formula, system, functional, remark, result
Ru(PF3)3* fragmentation step giving Ru(PF3)2* + PF3* on an Ru(0001) slab, -, harmonic transition-state theory on rev-vdW-DF2, this method missed its lab check on barriers; an earlier saddle may be higher, "decadic logarithm of the forward rate coefficient in s⁻¹ at 200 °C 8.2; decadic logarithm of the forward rate coefficient in s⁻¹ at 300 °C 8.9; decadic logarithm of the forward rate coefficient in s⁻¹ at 400 °C 9.5; log₁₀(k_−1/s⁻¹), reverse step, per site with θ = 1 for each reacting adsorbate, T = 300 °C 7.4"
the reaction CO2* → CO* + O* on Mo(110) precovered with 10.7 O per nm², 1.12 nm² cell, harmonic transition-state theory on r2SCAN+rVV10//rev-vdW-DF2, the same calculation in rev-vdW-DF2 missed its lab check on clean surfaces' barriers; the layer has a lower arrangement that the search missed, "decadic logarithm of the forward rate coefficient in s⁻¹ at 200 °C 10.2; decadic logarithm of the forward rate coefficient in s⁻¹ at 300 °C 10.6; decadic logarithm of the forward rate coefficient in s⁻¹ at 400 °C 11.0; log₁₀(k_−1/s⁻¹), reverse step, per site with θ = 1 for each reacting adsorbate, T = 300 °C -6.2"
dissociation of BH2OC(CF3)(CHC(CF3)(O))* into hfac* and BH2* on the Ir(211) surface, hfac: hexafluoroacetylacetonate, harmonic transition-state theory on RPBE//rev-vdW-DF2, "a bond is so stretched that an adsorbate may be little more than its pieces; a lower path, on which other bonds change too, may exist; the barrier may be far too high, as the path may not begin at the reactant's lowest pose; further bonds break past the saddle", decadic logarithm of the forward rate coefficient in s⁻¹ at 200 °C 5.2; decadic logarithm of the forward rate coefficient in s⁻¹ at 300 °C 6.5; decadic logarithm of the forward rate coefficient in s⁻¹ at 400 °C 7.4
CH2NCH2_ads → CH2NCH_ads + H_ads on silicon-terminated tetragonal MoSi2(112), -, harmonic transition-state theory on r2SCAN+rVV10//rev-vdW-DF2, the same calculation in rev-vdW-DF2 missed its lab check on barriers, "decadic logarithm of the forward rate coefficient in s⁻¹ at 200 °C 1.8; decadic logarithm of the forward rate coefficient in s⁻¹ at 300 °C 3.8; decadic logarithm of the forward rate coefficient in s⁻¹ at 400 °C 5.2; log₁₀(k_−1/s⁻¹), reverse step, per site with θ = 1 for each reacting adsorbate, T = 300 °C 5.2"
bond scission of adsorbed CH3 that gives CH2* and H* on rhodium (211), -, harmonic transition-state theory on r2SCAN+rVV10//rev-vdW-DF2, the same calculation in rev-vdW-DF2 missed its lab check on barriers; the slab's lower magnetic state isn't used, "decadic logarithm of the forward rate coefficient in s⁻¹ at 200 °C 9.5; decadic logarithm of the forward rate coefficient in s⁻¹ at 300 °C 10.1; decadic logarithm of the forward rate coefficient in s⁻¹ at 400 °C 10.6; log₁₀(k_−1/s⁻¹), reverse step, per site with θ = 1 for each reacting adsorbate, T = 300 °C 8.4"
reaction Ru(dmbd)(CO)* → Ru(dmbd)* + CO* on Ru/Si-terminated CsCl-type RuSi(110), "dmbd: 2,3-dimethylbutadiene", harmonic transition-state theory on r2SCAN+rVV10//rev-vdW-DF2, the same calculation in rev-vdW-DF2 missed its lab check on barriers, "decadic logarithm of the forward rate coefficient in s⁻¹ at 200 °C 6.0; decadic logarithm of the forward rate coefficient in s⁻¹ at 300 °C 7.1; decadic logarithm of the forward rate coefficient in s⁻¹ at 400 °C 8.0; log₁₀(k_−1/s⁻¹), reverse step, per site with θ = 1 for each reacting adsorbate, T = 300 °C 7.4"
Mo(NH3)F2* decomposition to Mo(NH3)F* + F* over Mo/N-terminated β-Mo2N(001), -, harmonic transition-state theory on RPBE//rev-vdW-DF2, -, "decadic logarithm of the forward rate coefficient in s⁻¹ at 200 °C 3.7; decadic logarithm of the forward rate coefficient in s⁻¹ at 300 °C 5.3; decadic logarithm of the forward rate coefficient in s⁻¹ at 400 °C 6.4; log₁₀(k_−1/s⁻¹), reverse step, per site with θ = 1 for each reacting adsorbate, T = 300 °C 9.3"
surface step Al(C2H5)3* + RhCl3* → Al(C2H5)3Cl* + RhCl2* on the Al/Rh-terminated (110) face of RhAl, -, harmonic transition-state theory on rev-vdW-DF2, "this method missed its lab check on barriers; only an estimate, as no saddle converged", "common logarithm of the rate constant of the forward reaction in s⁻¹ per site, at 200 °C and unit coverages 4.6; common logarithm of the rate constant of the forward reaction in s⁻¹ per site, at 300 °C and unit coverages 5.7; common logarithm of the rate constant of the forward reaction in s⁻¹ per site, at 400 °C and unit coverages 6.5; log₁₀(k_−1/s⁻¹), reverse step, per site with θ = 1 for each reacting adsorbate, T = 300 °C 2.8"
the reaction SiIN(CH3)2* → SiN(CH3)2* + I* on Si-terminated TaSi2(10-12), -, harmonic transition-state theory on r2SCAN+rVV10//rev-vdW-DF2, the same calculation in rev-vdW-DF2 missed its lab check on barriers, decadic logarithm of the forward rate coefficient in s⁻¹ at 200 °C 7.1; decadic logarithm of the forward rate coefficient in s⁻¹ at 300 °C 8.2; decadic logarithm of the forward rate coefficient in s⁻¹ at 400 °C 9.0
surface reaction CH3N(C)CHCN(CH2)CH3(ads) + O(ads) → CH3N(C)CHCN(CH)CH3(ads) + OH(ads) on Co(0001), -, harmonic transition-state theory on optB88-vdW//rev-vdW-DF2, the same calculation in rev-vdW-DF2 missed its lab check on barriers, "common logarithm of the rate constant of the forward reaction in s⁻¹ per site, at 200 °C and unit coverages 2.4; common logarithm of the rate constant of the forward reaction in s⁻¹ per site, at 300 °C and unit coverages 4.3; common logarithm of the rate constant of the forward reaction in s⁻¹ per site, at 400 °C and unit coverages 5.6; log₁₀(k_−1/s⁻¹), reverse step, per site with θ = 1 for each reacting adsorbate, T = 300 °C 4.7"
the reaction Ti(N(CH3)2)2Cl2* + AlCl2* → Ti(N(CH3)2)2Cl* + AlCl3* on Al-terminated γ-TiAl(110), -, harmonic transition-state theory on RPBE//rev-vdW-DF2, -, "common logarithm of the rate constant of the forward reaction in s⁻¹ per site, at 200 °C and unit coverages 6.6; common logarithm of the rate constant of the forward reaction in s⁻¹ per site, at 300 °C and unit coverages 7.6; common logarithm of the rate constant of the forward reaction in s⁻¹ per site, at 400 °C and unit coverages 8.3; log₁₀(k_−1/s⁻¹), reverse step, per site with θ = 1 for each reacting adsorbate, T = 300 °C 4.9"
CH3CN(a) → CH2CN(a) + H(a) on CoAl(110)-Al/Co, -, harmonic transition-state theory on RPBE//rev-vdW-DF2, -, "decadic logarithm of the forward rate coefficient in s⁻¹ at 200 °C -1.7; decadic logarithm of the forward rate coefficient in s⁻¹ at 300 °C 0.8; decadic logarithm of the forward rate coefficient in s⁻¹ at 400 °C 2.6; log₁₀(k_−1/s⁻¹), reverse step, per site with θ = 1 for each reacting adsorbate, T = 300 °C 3.5; log10 of the probability of reaction per surface impingement from the gas at 300 °C -6.6"